DFT results

| Compound | Space group | Theory | Remark | Result |
|---|---|---|---|---|
| PtPdSrAs2 | P2_1/c | r2SCAN+rVV10 | - | shear modulus μ 32 GPa; Young modulus 88 GPa |
| Al2GaNa4Si3O12Cl(010) slab | Cc | r²SCAN | - | surface energy 1.0 J/m² |
| ZrYF7 | P2_1 | r2SCAN0 | without LO-TO splitting | maximum zone-center phonon frequency (no LO-TO splitting) 651 cm^-1 |
| NbSi | Cmcm | phonons alone in r2SCAN, at 300 K | - | electron MFP at 300 K (r²SCAN, incl. SOC correction if any) 4.1 nm; intrinsic (phonon-limited) resistivity ρ at 300 K 30.90 uOhm cm |
| TaMnCu6Te8 | F-43m | r²SCAN | - | D_calc 6.53 g/cm³; formation energy with respect to competing phases 23 meV atom⁻¹; crystal binding energy relative to isolated atoms 3.54 eV/atom |
| In2Li2GeS6(110) slab | Cc | r2SCAN+rVV10 | - | surface energy 0.5 J/m² |
| Sc2SbS | Pnma | r2SCAN+rVV10 | - | computed energy band gap 0.0 eV |
| HfMgF6 | R-3 | HSE | - | computed Eg^dir 9.91 eV |